Computed values

optB88-vdW on rev-vdW-DF2 geometries predicts that an ordered monolayer of the phosphonic acid C6H2F5O3P (R-PO(OH)2 → RPO3H* + ½ H2, R = pentafluorophenyl) on clean TiN(100) surface (surface density 3.74 molecules per nm², 2 in each cell) (remark: this kind of calculation missed its lab check; such changes were mostly too negative; noisy by about 0.05 eV) has a Φ_coated − Φ_uncoated of 1.78 eV.
r²SCAN+rVV10//rev-vdW-DF2 gives TiI4 adsorbed on Al-terminated γ-TiAl(110) precovered with 6.6 I per nm² (1.37 nm² cell) (remark: the same calculation in rev-vdW-DF2 missed its lab check on clean surfaces; the surface itself rearranges; may include a further rebuilding of the surface; the slab's lower magnetic state isn't used) a surface binding energy of the adsorbate, Eb (negative if bound) of -0.58 eV.
ωB97X-D3(BJ) predicts that the gas-phase ligand-exchange reaction Zr(N(CH₃)₂)4 + BH₃ → ZrH(N(CH₃)₂)3 + BH₂N(CH₃)₂ has a length of the new zirconium–hydrogen bond in the first reaction product of 1.90 Å, a Mayer's bond order for the new zirconium-hydrogen bond in the first-listed product of 0.96, a charge on Zr in the first product from Hirshfeld population analysis of 0.57 e, a new B–N bond length in the second product of 1.39 Å, a BO_Mayer(B–N) of the new bond in product 2 of 1.45 and a partial atomic charge of boron in the second product (Hirshfeld method) of 0.10 e.
DFT (PBEsol) predicts that a 3-atom Sn cluster on Si(100)-(2×1), with one H on each dimer atom (unreacted with the surface) (remark: the same calculation in r2SCAN+rVV10 missed its lab check; rests on an intact structure that is metastable against reacting with the surface; the heaped form may be barely stable, or a saddle) has a ΔE(upright or heaped − flat-lying) of -0.74 eV.